DFT results

transition-state theory on HSE06-D3(BJ)//r2SCAN+rVV10 gives the reaction PH3(g) → PH2* + H* (dissociative adsorption; PH2 goes to the Si rest atom and H to the Si adatom) at an adatom and the nearest rest atom (bare Si and bare Si) on clean Si(111)-2×2 with adatoms (1.54 nm² cell) (remark: r2SCAN+rVV10 missed its lab check on barriers; the path was followed in a higher electronic state) a lg(r/s⁻¹) per free surface site, gas → TS, 1 Torr, 600 °C of 4.7, a lg(r/s⁻¹) per free surface site, gas → TS, 1 Torr, 800 °C of 4.3 and a lg(r/s⁻¹) per free surface site, gas → TS, 1 Torr, 1000 °C of 4.0. PBEsol + Boltzmann transport with a constant relaxation time predicts that MoNiP (space group No. 189) (after r2SCAN structural relaxation) (remark: the same calculation in r2SCAN missed its lab check on Hall coefficients for a constant mean free path) has an ordinary Hall effect (OHE) coefficient in a weak a-axis magnetic field at 295 K (negative for electrons) of -8.99 ×10⁻¹⁰ m³/C, an ordinary Hall coefficient R0 in the low-field limit (T = 295 K, H ∥ c, negative for electrons) of -9.65 ×10⁻¹⁰ m³/C and a directional mean of the ordinary Hall coefficient for ωcτ ≪ 1 at 295 K (RH < 0 for electrons) of -9.21 ×10⁻¹⁰ m³/C. RPBE//rev-vdW-DF2 predicts that MoO₂Cl₂(a) → MoO₂Cl(a) + Cl(a) on the Mo(110) surface with a preadsorbed zinc density of 14.3 atoms/nm² (A = 1.12 nm²) has a reaction barrier measured from the adsorbed reactant of 0.15 eV, a transition-state energy referenced to the vapor-phase reactant of 0.18 eV and a ΔETS relative to the clean surface (gas-phase reference for both) of 2.58 eV. r2SCAN+rVV10 predicts that perovskite BaTiO3 with 2 Hf for Ti in 8 formula units (one quasi-random cell, stress-free, space group Cm) (remark: not checked against measurements) has a mean Ba–X distance (X = bonded atom) of 2.862 angstrom, a shortest nearest-neighbour bond length at Ba sites of 2.768 angstrom, an effective coordination number (ECoN) of Ba of 11.9, a maximum deviation of barium from its ideal crystallographic position of 0.12 angstrom, a mean Hf–X distance (X = bonded atom) of 2.073 angstrom and a shortest nearest-neighbour bond length at Hf sites of 2.041 angstrom. transition-state theory on r2SCAN+rVV10 gives the reaction Ta(NMe2)5 → C10H29N5Ta* + H* (by C-H scission; Ta(NMe2)5 = pentakis(dimethylamido)tantalum) at a full inhibitor layer of butanethiol (bound by BuSH → C4H9S* + ½ H2; 5.7 per nm²) on bare (0001) face of ruthenium (1.57 nm² supercell, gas pressure 10 Pa) (remark: not checked against measurements; a surface atom is drawn up, over an unknown barrier; from a constrained structure, not a true saddle; with estimated vibrations) an Arrhenius activation energy Ea with the adsorbed state as initial state, T = 250 °C of 6.25 eV, a log10 A (s⁻¹), reaction from the adsorbed state, 250 °C of 9.6, a lg(k/s⁻¹) for the reaction starting from the adsorbed state, 250 °C of -50.6 and a log10 of the reaction probability at 250 °C of -64.7. RPBE//rev-vdW-DF2 predicts that SiH₂CH₃(ads) → SiHCH₃(ads) + H(ads) on NiSi(111) with mixed Ni/Si termination has a reaction barrier measured from the adsorbed reactant of 0.47 eV. DFT (PBEsol) predicts that polar orthorhombic Hf₀.₅Zr₀.₅O₂ (space group 29) with cation-site La at 6.25% and compensating O vacancies on 1.56% of the O sublattice (single-domain (001) epitaxial film at +2% in-plane biaxial strain, single Hf₁₅Zr₁₅La₂O₆₃ SQS, 1 ∥ long axis, 3 ∥ polarization defined relative to the fluorite phase) (remark: not checked against measurements) has an e33 of -2.05 C/m2, an e31 of -2.89 C/m2, an e32 of -2.00 C/m2, an e15 of -0.65 C/m2 and an e24 of 0.44 C/m2. r2SCAN+rVV10 with HSE06 band edges predicts that Re on Sn's site in α-SnO (space group P4/nmm) (remark: an unsure finite-size correction; spin-orbit coupling matters here, and is left out; less sure for a partly filled d or f shell; a charge may not be stable; this method missed its lab check) has a (1+/0) CTL above the VBM of 0.03 eV and a (1+/0) CTL below the CBM of 0.25 eV. HSE06 ΔSCF on r2SCAN+rVV10 geometries predicts that a surface Hf atom (bonded to 6 O, and to F of the adsorbate; 1.4 Å below the adsorbate-free surface's top heavy atom) beside intact adsorbed hexafluoroacetylacetone (enol) on amorphous HfO₂ with 6.7 OH groups/nm² (surface concentration Γ = 0.84 nm⁻²) (remark: its lab check passed, but had no case like this; one small patch, and a learned potential made the glass; its calibration, in a metal, may not carry over; at best metastable, as a reacted form is lower; a bond of the surface opens; less sure for a transition metal in a compound) has a Hf 4f7/2 core-electron binding energy (CEBE) from the adsorbate-free substrate's vacuum level on a scale anchored to one measured line of 21.48 eV. PBE0-D3(BJ) gives the gas-phase reaction SiCpCl3 → SiCpCl2 + Cl an interatomic distance from silicon to the chlorine atom of the leaving ligand in the reactant of 2.041 angstrom, an overall Wiberg-Mayer bond order between the leaving ligand and the rest of the complex of 0.89, a relaxed force constant of the bond that breaks of 283 N/m, a Bader fragment charge of the leaving ligand before dissociation of -0.76 e and a De to unrelaxed fragments of 461 kJ mol⁻¹. rev-vdW-DF2 predicts that solid Zn(tmeda)(C3H9SiTe)2 (C3H9SiTe has SMILES C[Si](C)(C)[Te-]) (molecular solid with P21/c symmetry, 4-formula-unit primitive cell, idealized ordered version of a disordered crystal) has a mean Zn-Te bond length of 2.593 angstrom, a mean Zn-N bond length of 2.206 angstrom, a closest intermolecular H···H contact of 2.22 angstrom, a minimum intermolecular C–H distance of 2.85 angstrom and a closest intermolecular C···C contact of 3.47 angstrom. scalar-relativistic CCSD(T) predicts that an isolated neutral Cl–As atom pair (lowest electronic state found, relative to the separated-atom limit) (remark: not checked against measurements) has an energy relative to the separated atoms at R = 1.5 Å of 7.634 eV, an energy relative to the separated atoms at R = 1.6 Å of 3.255 eV, an energy relative to the separated atoms at R = 1.8 Å of -1.201 eV and an energy relative to the separated atoms at R = 2 Å of -2.701 eV.